- rhombohedral Li2SbNbO6 (R-3), (11-20)-oriented surface, 5.1 Å film: DFT (PBEsol) mean nearest-neighbour (NN) spacing 1.905 angstrom, film thickness t from the outermost nuclear positions 4.754 angstrom, minimum nearest-neighbour distance 1.767 angstrom
- B2 FeCo (Pm-3m), (110)-oriented surface, 9.9 Å film: DFT (PBEsol) mean nearest-neighbour (NN) spacing 2.396 angstrom, film thickness t from the outermost nuclear positions 8.008 angstrom, minimum nearest-neighbour distance 2.337 angstrom
- boron monophosphide, (110)-oriented slab, about 8 Å thick, with N for the outermost P: DFT (LDA) mean nearest-neighbour (NN) spacing 1.729 angstrom, thickness d from the bottommost to the topmost atom 5.437 angstrom, dNN between a substituted site and the rest of the film 1.539 angstrom
- SnBiSbTe4 (R3m), sheet, 2 layers: rev-vdW-DF2 mean nearest-neighbour (NN) spacing 3.092 angstrom, thickness d from the bottommost to the topmost atom 25.21 angstrom, mean interlayer distance 14.02 angstrom
- Ag2Ti2SiGe (Pmn21), (100) surface, 3.8 Å film: DFT (r2SCAN) mean nearest-neighbour (NN) spacing 2.594 angstrom, film thickness t from the outermost nuclear positions 3.116 angstrom, minimum nearest-neighbour distance 2.551 angstrom
- orthorhombic Al2Cu (Pmmm), (110)-oriented surface, 8.7 Å film: DFT (PBEsol) mean nearest-neighbour (NN) spacing 2.612 angstrom, film thickness t from the outermost nuclear positions 6.709 angstrom, minimum nearest-neighbour distance 2.565 angstrom
- trigonal InAl2P3 (P3m1), (11-20)-oriented surface, 5.9 Å film: DFT (PBEsol) mean nearest-neighbour (NN) spacing 2.371 angstrom, film thickness t from the outermost nuclear positions 4.658 angstrom, minimum nearest-neighbour distance 2.320 angstrom
- SnGeS2Se2 (Pm), sheet, 2 layers: PBE+D3(BJ) mean nearest-neighbour (NN) spacing 2.523 angstrom, thickness d from the bottommost to the topmost atom 8.903 angstrom, mean interlayer distance 5.872 angstrom
- hexagonal ReRu3 (P63/mmc), (0001)-oriented surface, 4.3 Å film: DFT (PBEsol) mean nearest-neighbour (NN) spacing 2.498 angstrom, film thickness t from the outermost nuclear positions 1.990 angstrom, minimum nearest-neighbour distance 2.498 angstrom
- trigonal Ga3AsSb2 (P3m1), (11-20)-oriented surface, 6.4 Å film: DFT (PBE) mean nearest-neighbour (NN) spacing 2.585 angstrom, film thickness t from the outermost nuclear positions 4.960 angstrom, minimum nearest-neighbour distance 2.465 angstrom
- orthorhombic ordered InSe0.5S0.5 (Pmn21), (100)-oriented surface, 6.1 Å film: DFT (PBE) mean nearest-neighbour (NN) spacing 2.508 angstrom, film thickness t from the outermost nuclear positions 4.639 angstrom, minimum nearest-neighbour distance 2.388 angstrom
- monoclinic ordered In0.25Al0.75N (Cm), (010)-oriented surface, 4.8 Å film: DFT (PBEsol) mean nearest-neighbour (NN) spacing 1.864 angstrom, film thickness t from the outermost nuclear positions 3.498 angstrom, minimum nearest-neighbour distance 1.799 angstrom
- Cu3Al (P21/m), (010) surface, 5.4 Å film: DFT (PBEsol) mean nearest-neighbour (NN) spacing 2.425 angstrom, film thickness t from the outermost nuclear positions 4.136 angstrom, minimum nearest-neighbour distance 2.411 angstrom
- antifluorite dicalcium silicide, (111)-oriented surface, 4.1 Å film: DFT (r2SCAN) mean nearest-neighbour (NN) spacing 3.099 angstrom, film thickness t from the outermost nuclear positions 2.042 angstrom, minimum nearest-neighbour distance 3.099 angstrom
- CuAu-type NaBi, (110)-oriented surface, 9.6 Å film: DFT (r2SCAN) mean nearest-neighbour (NN) spacing 3.261 angstrom, film thickness t from the outermost nuclear positions 7.640 angstrom, minimum nearest-neighbour distance 3.159 angstrom
- trigonal Cd2PI (P3m1), (11-20)-oriented surface, 10.9 Å film: DFT (PBEsol) mean nearest-neighbour (NN) spacing 2.568 angstrom, film thickness t from the outermost nuclear positions 9.271 angstrom, minimum nearest-neighbour distance 2.421 angstrom
- monoclinic Ta3Ge5Si (C2), (001)-oriented surface, 20.1 Å film: DFT (PBEsol) mean nearest-neighbour (NN) spacing 2.617 angstrom, film thickness t from the outermost nuclear positions 18.38 angstrom, minimum nearest-neighbour distance 2.515 angstrom
- PtPd3Ni2Si3 (Amm2), (010) surface, 10.6 Å film: DFT (PBEsol) mean nearest-neighbour (NN) spacing 2.333 angstrom, film thickness t from the outermost nuclear positions 9.357 angstrom, minimum nearest-neighbour distance 2.272 angstrom
- orthorhombic Sc5InN6 (Cmmm), (010)-oriented surface, 13.7 Å film: DFT (PBE) mean nearest-neighbour (NN) spacing 2.218 angstrom, film thickness t from the outermost nuclear positions 11.60 angstrom, minimum nearest-neighbour distance 2.167 angstrom
- BiSbSeS2, 2D slab: DFT (PBE) mean nearest-neighbour (NN) spacing 2.728 angstrom, thickness d from the bottommost to the topmost atom 6.974 angstrom, lattice parameter along the a axis 6.976 angstrom, unit-cell parameter b 7.000 angstrom, average bond length from S to its 3 closest atoms 2.785 angstrom, average bond length from Se to its 3 closest atoms 2.899 angstrom
- layered hexagonal aluminium nitride (P63/mmc), (0001)-oriented surface, 10.5 Å film: DFT (PBE) mean nearest-neighbour (NN) spacing 1.913 angstrom, film thickness t from the outermost nuclear positions 8.451 angstrom, minimum nearest-neighbour distance 1.912 angstrom
- tetragonal Hf4N3 (I4/mmm), (100)-oriented surface, 6.8 Å film: DFT (PBE) mean nearest-neighbour (NN) spacing 2.208 angstrom, film thickness t from the outermost nuclear positions 4.861 angstrom, minimum nearest-neighbour distance 2.139 angstrom
- cubic IrCoAl2 (Fm-3m), (110)-oriented surface, 8.3 Å film: DFT (PBEsol) mean nearest-neighbour (NN) spacing 2.481 angstrom, film thickness t from the outermost nuclear positions 6.396 angstrom, minimum nearest-neighbour distance 2.433 angstrom
- orthorhombic ordered GaAs0.8Sb0.2 (Imm2), (100)-oriented surface, 4.1 Å film: DFT (PBEsol) mean nearest-neighbour (NN) spacing 2.435 angstrom, film thickness t from the outermost nuclear positions 3.129 angstrom, minimum nearest-neighbour distance 2.412 angstrom